Crystal, Space group, Case, Functional, Result
rhombohedral InGeTe, No. 166, -, Boltzmann equation in r2SCAN+rVV10, r2SCAN BTE mode-averaged phonon linewidth normalized by frequency at 300 K 0.56 %
zinc-blende indium(III) antimonide, -, temperature: 300, Boltzmann equation in r2SCAN, "r2SCAN BTE mode-averaged phonon linewidth normalized by frequency at 300 K 0.99 %; relative coherence contribution to the lattice thermal conductivity at 300 K (BTE, r2SCAN) 0.66 %"
tetragonal lithium indium oxide, No. 141, -, Boltzmann equation in r2SCAN, r2SCAN BTE mode-averaged phonon linewidth normalized by frequency at 300 K 19.91 %
tetragonal TlLaF4, No. 123, -, Boltzmann equation in r2SCAN, r2SCAN BTE mode-averaged phonon linewidth normalized by frequency at 300 K 8.38 %